First-principles data

Task: estimate the harmonic transition-state theory on rev-vdW-DF2 result for N2O* dissociation to NO* + N* on CH2CHCH2/Mo(110) with 2.7 CH2CHCH2 species/nm² (cell cross-section 1.12 nm^2) (remark: this method missed its lab check on clean surfaces' barriers; an adsorbed state may be short-lived; it may split as it lands).
Answer: log10(k_f/s⁻¹) at 200 °C 7.5, log10(k_f/s⁻¹) at 300 °C 8.4 and log10(k_f/s⁻¹) at 400 °C 9.1

Q: What does rev-vdW-DF2 give for diffusion of the interstitial H along the coincidence interface of Al-terminated θ-CuAl2(001) with two sheets of graphene (3 surface cells on 20 of graphene, rotated 15°, with graphene strained by 3.5% and -0.4%) (remark: the same calculation in r2SCAN missed its lab check; an idealized interface)?
A: The migration barrier along [010] is 0.48 eV, the migration barrier along [-100] is 0.48 eV, the minimum migration barrier over directions, relative to the bulk value is 0.33 eV and the migration barrier in the easiest direction minus the bulk's, plus the segregation energy is 0.00 eV.

Task: estimate the DD-PBE0 on HSE06 geometries result for tungsten replacing titanium in antiferrodistortive TiSrO3 (charge +1, spin 1/2, about C1 symmetry, nucleus: Ti with 6 O at 1.88 to 2.03 Å, 3.95 Å from the atom with the most spin) (remark: some of the distortion may be the host's own).
Answer: Voronoi atomic spin population ρ 0.069 electrons

Q: What does r²SCAN ΔSCF on HSE06 geometries give for an O atom (bonded to 2 Si at 1.60 Å with an angle of 134°; 3.0 Å from the defect's centre; 5.2 Å into the amorphous SiO2 from the other interface) at interstitial H (charge -1; 6.0 Å into the amorphous SiO2 from the interface) in a stack of Si(111)–SiO2 interface (remark: atoms' shifts narrowly missed their lab check; one small model of the interface)?
A: The O 1s XPS peak shift toward higher binding energy from the average position inside the amorphous SiO2 before the defect is introduced is -0.84 eV.

Q: What does LAK on r²SCAN geometries give for a Ga atom (bonded to 4 O; 3.26 Å from the defect) at interstitial H (charge -1; as H on metal; nearest metals In at 1.8 Å, In at 2.2 Å, Zn at 2.4 Å, Ga at 3.1 Å and Ga at 3.3 Å) in glassy InGaZnO4 (remark: such values missed their lab check; a learned potential made the glass; usually not the lowest form at this charge; includes a lasting rearrangement of the glass)?
A: The ⁷¹Ga quadrupolar coupling constant C_Q is 16.6 MHz.

Q: What does rev-vdW-DF2 give for a NH2 adlayer on the Al/Cu-terminated (101) surface of θ-CuAl2 (cell cross-section 1.41 nm^2)?
A: The electron work function at a surface coverage of 0.7 nm⁻² is 4.29 eV, the mean Bader partial charge summed over each adsorbate, at 0.7 adsorbates per square nanometer is -0.69 e, the electron work function at a surface coverage of 7.1 nm⁻² is 2.65 eV and the mean Bader partial charge summed over each adsorbate, at 7.1 adsorbates per square nanometer is -0.81 e.

Task: estimate the HSE06 ΔSCF on r²SCAN geometries result for an O atom (of a hydroxyl; neighbours Ga at 1.93 Å (which has 5 O), In at 2.34 Å (6 O), In at 2.40 Å (5 O); H at 0.984 Å; 0.98 Å from the defect) at interstitial H (charge -1; as a hydroxyl; nearest metals Ga at 2.4 Å, In at 2.5 Å, In at 2.7 Å, In at 2.9 Å and In at 3.0 Å) in amorphous In-Ga-O with In:Ga = 2:1 (remark: a learned potential made the glass; the structure isn't a minimum in HSE06; it may ionize in a larger cell; metals trap two of the electrons, and in HSE06 such forms are almost never as stable as charge +1; without the cell's charged background, about 0.2 eV higher per unit of positive charge).
Answer: core-electron binding energy shift ΔCEBE of O 1s from the O mean in the defect-free film 1.64 eV

Task: estimate the rev-vdW-DF2 result for tmeda adsorbed on Al-terminated Ni2Al3(10-11) (tmeda: tetramethylethylenediamine) (remark: this method missed its lab check on binding energies).
Answer: harmonic free energy of adsorption at 10 Pa and 200 °C -0.11 eV, harmonic free energy of adsorption at 10 Pa and 300 °C 0.20 eV and harmonic free energy of adsorption at 10 Pa and 400 °C 0.50 eV

Q: What does r²SCAN+rVV10 give for a Pca2_1 ZrO2 (001) slab in vacuum (6 cation layers) ([001] polar axis, two-sided HF adsorption, 1 per side per 27 Å² cell, sides defined by the as-cut polarization) (remark: not checked against measurements; the film left that phase as it relaxed, and what it became depends on the search; rough, as the bare film leaves this phase)?
A: The ΔE per adsorbed HF with respect to the clean film (negative when adsorption is favored) is -2.470 eV.

Q: What does PW6B95-D3(BJ)//ωB97X-D3(BJ) give for the gas-phase abstraction ScCp2Cl + GeH3 → ScCp2 + GeH3Cl (remark: the same calculation in ωB97M-V missed its lab check on transition metals' reaction enthalpies)?
A: The enthalpy of reaction at 298 K is 75.7 kJ/mol.

Task: estimate the HSE result for a regular Ge-Ge bond near the interface of GeO2 on Ge(001) (0.8 Å into the Ge from interface 2, at a site bonded to 3 Ge + 1 O) (remark: one site in one model).
Answer: net magnetic moment (spin only) in charge state 0 0.00 Bohr magnetons and shortest distance across the site, Ge-Ge (charge state 0) 2.43 Å

Q: What does HSE06 on r²SCAN geometries give for a Ga atom (bonded to 5 O at 1.86 to 2.25 Å) in non-crystalline In–Ga–Zn oxide with [In]:[Ga]:[Zn] = 2:1:3 (no defects, quench #4) (remark: such values missed their lab check; a learned potential made the glass)?
A: The ⁷¹Ga quadrupolar coupling constant C_Q is -12.4 MHz.